Calculated properties

Sn2S3Se [Pm], sheet, 4 layers; PBEsol+D3(BJ) (remark: doubtful: it includes the strain energy of another functional's geometry); cleavage energy 0.64 J/m²